First-principles data

Cu4CrBr7 (F-43m, #216) was studied in r²SCAN+U, where its bulk modulus B equals 38 GPa.
Cs2MnAuCl6 (I4/mmm) was studied in r²SCAN+U, where its volumetric mass density equals 4.16 g/cm3 and its formation energy with respect to competing phases equals 65 meV/atom.
Cd3AsI3 (Cm, #8) was studied in r²SCAN, where its theoretical E_g^dir equals 1.27 eV.
TlMgPS4 (I222, #23) was studied in r²SCAN+rVV10, where its volumetric mass density equals 3.60 g/cm3, its formation energy with respect to competing phases equals 36 meV/atom and its E_coh per atom equals 3.62 eV atom⁻¹.
Within r²SCAN, K7NaSi8 (Pa-3, #205) is found to have a theoretical E_g of 2.12 eV.
Within r²SCAN, MnU2N2 (I4/mmm, #139) is found to have a volumetric mass density of 12.24 g/cm3, an E_coh per atom of 5.92 eV atom⁻¹ and a Fermi-level density of states of 0.783 per eV per atom.
Within r²SCAN, Na3BN2 (P4_2/mnm, #136) is found to have a volumetric mass density of 2.17 g/cm3, a formation energy with respect to competing phases of 26 meV/atom and an E_coh per atom of 3.79 eV atom⁻¹. When Na3BN2 (monoclinic, P21/c) is measured, the density is 2.1 g/cm³.
Within r²SCAN, Tl2AlF5·H2O (Cmcm, #63) is found to have a volumetric mass density of 6.00 g/cm3, a formation energy with respect to competing phases of -8 meV/atom and an E_coh per atom of 4.21 eV atom⁻¹.
Na2O2 (Immm, #71) was studied in GGA-PBE, where its ΔE_f equals -1.05 eV atom⁻¹. In the lab, Na2O2 (P-62m) shows a formation enthalpy of -510.9 kJ/mol (298 K).
Within r²SCAN+U, NaUO2Br2 (Amm2) is found to have a net magnetization of 0.00 μB per atom.
Gd3NCl6 (C2/m) was studied in r²SCAN+rVV10, where its volume per atom equals 26.3 Å^3/atom.
Within r²SCAN+U, Fe8Ge3O16 (Cm) is found to have a volumetric mass density of 5.12 g/cm3 and a formation energy with respect to competing phases of 50 meV/atom.